First-principles data

polar orthorhombic (Pca21) HfO2 with Ca on 3.12% of the cation sites and compensating vacancies on 1.56% of the O sites, (001) film at -1% biaxial strain, one quasi-random Hf31CaO63 cell, single domain, axis 1 the long one and 3 along the polarization as counted from fluorite; r2SCAN meta-GGA (remark: not checked against measurements); piezoelectric constant d33,f of a clamped film (along its normal) -2.09 pm/V
clean Cu(111), reaction C6H13S* + H2 → HexSH + H* at a full inhibitor layer of hexanethiol (bound by HexSH → C6H13S* + ½ H2; 6.1 per nm²), lateral cell area: 1.48 nm²; rev-vdW-DF2//r2SCAN+rVV10 (remark: r2SCAN+rVV10 missed its lab check on layers' densities and losses); reaction energy (from the separated reactants to the adsorbed products) 0.46 eV; reaction energy (from the separated reactants to the separated products) 1.64 eV; desorption energy of the gaseous product 1.17 eV
perovskite cell of 8 SrTiO3 units with 1 of its titanium atoms replaced by carbon, stress-free, space group P1, pseudocubic axes a ≤ b ≤ c, single domain at 0 K and fixed strain; r2SCAN+rVV10 with PBEsol's Born charges and ε∞ (remark: this method missed its lab check; the cell is polar, so this may be a frozen ferroelectric's response; omits the quantum motion that keeps real SrTiO3 non-polar); mean static permittivity 102; static permittivity along a 90.6; static permittivity along b 114; static permittivity along c 101
Ga2O3 with an amorphous structure, Ga atom (bonded to 5 O; 2.85 Å from the defect) at interstitial H (charge +1; as a hydroxyl; nearest metals Ga at 2.2 Å, Ga at 2.3 Å, Ga at 2.6 Å, Ga at 2.9 Å and Ga at 2.9 Å); r2SCAN meta-GGA (remark: such values missed their lab check; a learned potential made the glass; includes a lasting rearrangement of the glass); quadrupole coupling C_Q of ⁷¹Ga -6.9 MHz; field-gradient asymmetry η 0.39